Formula, Space group, Case, measured, Theory, Remark, Surface energy [J/m2]
BPC₂, P222₁, "(110)-oriented surface, 11.4 Å slab", -, vdW-DF-cx, doubtful: it includes the strain energy of another functional's geometry, 2.5
bismuth-I, -, "(11-20)-oriented surface, 11.3 Å slab", Bi (phase not stated): mean surface energy = 0.55 J/m² (523 K), PBE+D3(BJ), doubtful: it includes the strain energy of another functional's geometry, 0.6
zinc germanium nitride (ZnGeN₂), R-3m, "(10-10)-oriented surface, 4.3 Å slab", -, DFT (PBEsol), -, 1.9
GeSc₂SeTe₃, Imm2, "(100)-oriented surface, 8.7 Å slab", -, rev-vdW-DF2, doubtful: it includes the strain energy of another functional's geometry, 0.4
AlTiN₂, P3m1, "(11-20)-oriented surface, 7.9 Å slab", -, DFT-LDA, doubtful: it includes the strain energy of another functional's geometry, 2.0
wurtzite indium phosphide, P6₃mc, "(10-10)-oriented surface, 3.6 Å slab", "InP (F-43m): surface energy = 0.86 J/m² ((110) face, fracture surface energy)", DFT (PBE), -, 0.4
B20 PtAl, P213, "(001) surface, 7.4 Å film", -, WC, doubtful: it includes the strain energy of another functional's geometry, 1.7
indium antimonide (InSb), -, "(110)-oriented surface, 4.7 Å slab", -, DFT (PBE), -, 0.3